Calculations on SiH₂I on silicon-terminated CoSi₂(111) with a pre-existing N,N′-diisopropylacetamidinate (iPr-amd) coverage of 1.3 per nm² (1.49 nm² cell, iPr-amd: N,N'-diisopropylacetamidinate) with RPBE//rev-vdW-DF2 (remark: the same calculation in rev-vdW-DF2 missed its lab check on clean surfaces) yield a reaction energy to form it from the gases SiH₄, HI and H₂ of -0.30 eV.
With harmonic transition-state theory on RPBE//rev-vdW-DF2, we obtain for the elementary step C₂H₆* → C₂H₅* + H* on the Si-terminated (210) surface of HfSi (cell with b < c < a) a log10 of the forward rate coefficient in s⁻¹ at 200 °C of 0.1, a log10 of the forward rate coefficient in s⁻¹ at 300 °C of 2.2, a log10 of the forward rate coefficient in s⁻¹ at 400 °C of 3.7, a log10 of the reverse rate constant in s⁻¹ at 300 °C, per site at unit coverages of 9.9 and a log10 of the reactive sticking coefficient at 300 °C of -13.5.
With r²SCAN+rVV10//rev-vdW-DF2, we obtain for the surface reaction Hf(NH₂)Br₃_ads → HfBr₃_ads + NH₂_ads at the Hf/N-terminated (100) surface of HfN (remark: this method puts whole depositions too far uphill) a ΔEr (each adsorbed species calculated separately) of 1.28 eV.
Calculations on the fourth transition state in the aqueous cleavage of the Si-N bond of Si(OSiH3)2(NH2)-NHSiH3 (a cluster model of silicon oxynitride) by H2F3⁻ (3 further explicit waters, etchant at 1 mol/L, associative path; at this point: Si-N breaks) with ωB97M-V/SMD//B3LYP-D4 yield a Si(central)–N(leaving) Wiberg index of 0.09, a q_IAO(central Si) of 1.92 e and a charge of the departing N atom in the intrinsic atomic orbital basis of -1.00 e.
Calculations on the reaction MoF5* + Si* → MoF4* + SiF* on Mo/Si-terminated tetragonal MoSi2(110) with rev-vdW-DF2 (remark: this method missed its lab check; a much lower path may exist) yield an E_act vs. separately adsorbed reactants of 1.15 eV.
With RPBE on rescaled r²SCAN geometries, we obtain for a freestanding NW (wire axis ∥ [100], D = 2.03 nm) of TiSi₂ (Fddd) (with a the shortest axis and c the longest, 111 atoms per repeat, as Ti37Si74) (remark: this method missed its lab check on elements' work functions) a Φ of 4.03 eV.
Calculations on a C atom (in C12H29N3Ta; bonded to 2 H, N and C; one of 4 alike) of the adsorbed product of the step N-H* + Ta(NtBu)(NEt2)3 → N-Ta(NtBu)(NEt2)2* + HNEt2 on NH₂- and NH-covered beta-phase Si₃N₄(0001) (6.0 and 6.0 per nm², respectively) (coverage 0.67 per nm²) with r²SCAN ΔSCF on r²SCAN+rVV10 geometries (remark: not checked against measurements; the product may have lower forms) yield a core-level C 1s binding-energy shift (relative to C bonded to 2 H, N and C in gaseous Ta(NtBu)(NEt2)3, a mean over 6 such atoms) of -0.82 eV, an initial-state part of the C 1s shift (relative to C bonded to 2 H, N and C in gaseous Ta(NtBu)(NEt2)3, a mean over 6 such atoms) of -0.10 eV and a final-state (screening) part of the C 1s shift (relative to C bonded to 2 H, N and C in gaseous Ta(NtBu)(NEt2)3, a mean over 6 such atoms) of -0.72 eV.
With RPBE//r²SCAN+rVV10, we obtain for the removal of one surface atom as YCl3(g) on hydroxylated bixbyite Y₂O₃(111) slab with 3.1 OH_br per nm² plus 2.1 adsorbed HCl per nm² (1.94 nm² cell) (remark: not checked against measurements; a rebuilt layer, which a real surface needn't reach; an upper bound) a removal energy at the easiest site found, with any ligands taken from the surface of 5.58 eV.
With CCSD(T)//ωB97X-D3(BJ), we obtain for gaseous ZrCl4(C2H4) (name: tetrachloro(ethylene)zirconium) (remark: not checked against measurements) a vertical IP of 11.01 eV, a vertical EA of 1.08 eV, an electron affinity (adiabatic) of 2.02 eV and a first VDE of the corresponding monoanion of 3.21 eV.
Calculations on the first transition state in the aqueous oxidation of the Si-Si bond of SiF3-SiH2BH3⁻ (a cluster model of boron-doped silicon) by H2O2 (3 further explicit waters, etchant at 1 mol/L, multistep oxidation; at this point: Si-O forms and H transfer) with B3LYP-D4/C-PCM yield a Si(central)–Si(leaving) bond length of 2.355 Å, an unsigned wavenumber of the imaginary mode of 460 cm⁻¹, a bond-forming Si–O distance of 1.972 Å and an angle between the incoming and leaving groups at the reaction center of 94 degrees.
Calculations on an In atom (bonded to 6 O; 2.63 Å from the defect) at interstitial H (charge +1; as a hydroxyl; nearest metals Ga at 2.4 Å, In at 2.6 Å, Ga at 2.7 Å, In at 2.7 Å and Ga at 2.8 Å) in amorphous indium-gallium oxide (2:1 In:Ga) with r²SCAN (remark: such values missed their lab check, which had only other elements; a learned potential made the glass) yield a ¹¹⁵In NMR quadrupolar coupling parameter C_Q of 177 MHz and a ηQ of 0.43.
With r²SCAN molecular dynamics, we obtain for one impact of a neutral 25 eV Ar atom on initially bare W(110) after adding 14.2 F per nm² (incident along the normal, on a line that passes 1.68 Å from F 1.6 Å above the top and 1.37 Å from F 1.3 Å above the top, slab at 0 K, depths below the host's highest atom, negative above it) (remark: one trajectory, not a mean) an Ek(projectile) at t = 44.2 fs of 0.97 eV, an Ek(projectile) at t = 63.5 fs of 3.17 eV, an Ek(projectile) at t = 77.5 fs of 4.58 eV, an Ek(projectile) at t = 90.9 fs of 5.16 eV, an Ek(projectile) at t = 103.8 fs of 5.32 eV and an Ek(projectile) at t = 116.7 fs of 5.30 eV.